PBEsol on r²SCAN geometries predicts that a-SiO<sub>2</sub> with one OH per six Si and one extra Ir atom (net charge 0, mean of per-cell minimum-energy sites) (remark: not checked against measurements; the glass is a bond-switching model) has a heat of solution relative to bulk Ir of 4.55 eV and a solution energy referenced to the isolated Ir atom of -3.83 eV.